First-principles data

ScAl7N8 in Cm, Bi on Sc's site, an ordered alloy
functional: DFT-HSE06
r<sub>min</sub>(Bi–N), charge state q = -1: 2.20 Å
displacement of Bi from the lattice site in charge state -1: 0.32 Å
r<sub>min</sub>(Bi–N), charge state q = -2: 2.23 Å
displacement of Bi from the lattice site in charge state -2: 0.44 Å

monoclinic Al7BN8 in No. 8, substitutional Bi impurity at the Al site, ordered-alloy cell, site 4b, N coordination number 4, mean interatomic distance to these N atoms 1.88 Å
functional: DFT-HSE06
r<sub>min</sub>(Bi–N), charge state q = -1: 2.14 Å
displacement of Bi from the lattice site in charge state -1: 0.22 Å
r<sub>min</sub>(Bi–N), charge state q = -2: 2.17 Å
displacement of Bi from the lattice site in charge state -2: 0.27 Å